Calculated properties

r2SCAN on HSE06 geometries run on 4H-SiC, complex of a vanadium-on-Si substitution and antisite C on the Si sublattice, 4H polytype, charge 0, spin 1/2, on the quasi-cubic site of Si and the quasi-cubic site of Si, about C1 symmetry, nucleus: Si with 4 C at 1.87 to 1.89 Å, 3.15 Å from the atom with the most spin finished: net spin on the atom (in its Voronoi cell) = 0.010 electrons
r2SCAN on HSE06 geometries run on GaN, Pd_{Ga} defect, charge 0, spin 3/2, about C3v symmetry, nucleus: Ga with 4 N at 1.95 to 1.96 Å, 5.18 Å from the atom with the most spin finished: quadrupole coupling eQVzz/h of ⁶⁹Ga = 3.42 MHz, net spin on the atom (in its Voronoi cell) = 0.000 electrons